Calculated properties

Ca2W2N5 [C2/m], (110) surface, 14.0 Å film | r2SCAN | CBM depth below vacuum 1.6 eV
KTe [P63/mmc], (11-20) surface, 11.1 Å film | PBEsol | CBM depth below vacuum 2.5 eV
monoclinic NaO2Cl(010) surface [C2/c, #15], 12.9 Å slab | HSE06 | CBM depth below vacuum 1.1 eV
rhombohedral GaAl4P2As3(11-20) surface [R3m, #160], 5.9 Å slab | r²SCAN+SOC | CBM depth below vacuum 5.0 eV